First-principles data

With r²SCAN, we obtain for hexagonal gadolinium gallium germanide Gd2Ga3Ge [P-6m2, no. 187] a B0 of 81 GPa.
Calculations on monoclinic CsC8P [C2/m, no. 12] with r²SCAN+rVV10 yield a B0 of 37 GPa.
With GGA-PBE, we obtain for CeB3C3 [Pm-3n] a B0 of 249 GPa.
Calculations on tetragonal Sc-Ga compound Sc2Ga3 [P4/m, no. 83] with r²SCAN yield a B0 of 77 GPa.
With GGA-PBE, we obtain for B2 W0.5Mo0.5 a B0 of 284 GPa.
Calculations on rhombohedral Zn2Lu3P3S2 [R3m, no. 160] (nonmagnetic calculation) with r²SCAN+rVV10 yield a B0 of 87 GPa.
With r²SCAN, we obtain for orthorhombic HfSiS [Pnma, no. 62] a B0 of 122 GPa.
With r²SCAN+rVV10, we obtain for cubic mercury bromide HgBr2 [Pa-3, no. 205] a B0 of 14 GPa.
With r²SCAN, we obtain for tetragonal Hg3Zr2Ge2Te2 [I4/mmm, no. 139] a B0 of 37 GPa.
Calculations on Dy3Cu4Ge4 [Immm] with GGA-PBE yield a B0 of 99 GPa.
Calculations on orthorhombic tantalum nitride Ta2N [Pnnm, no. 58] with GGA-PBE yield a B0 of 280 GPa. In the lab, Ta2N (phase not stated) shows a bulk modulus of 360 GPa.
Calculations on tetragonal Sc-Co-Ga compound Sc2CoGa8 [P4/mmm, no. 123] with r²SCAN yield a B0 of 96 GPa.
With r²SCAN, we obtain for trigonal barium magnesium phosphide BaMg5P4 [P-3m1, no. 164] a B0 of 60 GPa.
Calculations on CaGeSiO5 [C2/c] with r²SCAN yield a B0 of 157 GPa.
With GGA-PBE, we obtain for ErGa2 [P6/mmm] a B0 of 75 GPa.
Calculations on TaV2B4 [Immm] with r²SCAN yield a B0 of 299 GPa.
Calculations on trigonal potassium yttrium titanium telluride KYTi2Te6 [P-31m, no. 162] with r²SCAN+rVV10 yield a B0 of 19 GPa.
Calculations on tetragonal LuSbO4 [I41md, no. 109] with r²SCAN yield a B0 of 176 GPa.
With r²SCAN, we obtain for tetragonal magnesium copper silicide MgCu2Si2 [I4/mmm, no. 139] a B0 of 110 GPa.
Calculations on tetragonal Mn-Au compound MnAu2 [I4/mmm, no. 139] with r²SCAN yield a B0 of 130 GPa.
With r²SCAN, we obtain for EuZrS3 [Pnma] a B0 of 75 GPa.
With r²SCAN, we obtain for Ru2SiP [Pmn21] a B0 of 242 GPa.
With r²SCAN+rVV10, we obtain for tetragonal cesium silver fluoride CsAgF3 [I4/mcm, no. 140] a B0 of 52 GPa.
Calculations on cubic thallium platinum chloride Tl2PtCl6 [Fm-3m, no. 225] with r²SCAN yield a B0 of 19 GPa.
With r²SCAN+rVV10, we obtain for CsAl2F7 [Pmma] a B0 of 61 GPa.
Calculations on TiCrIr2B2 [P-62m] with r²SCAN yield a B0 of 268 GPa.
With r²SCAN+rVV10, we obtain for tetragonal rubidium thallium rhenium oxide RbTlRe2O8 [I-4, no. 82] a B0 of 29 GPa.
Calculations on Np2Rh2In [P4/mbm] with r²SCAN yield a B0 of 104 GPa.
With r²SCAN, we obtain for LaNiGa [Pnma] a B0 of 75 GPa.
Calculations on WMo3Si8 [C222] with r²SCAN yield a B0 of 225 GPa.
Calculations on LaIrPbH2 [P63/mmc] with r²SCAN yield a B0 of 95 GPa.
Calculations on spinel In2CdSe4 with r²SCAN+rVV10 yield a B0 of 63 GPa.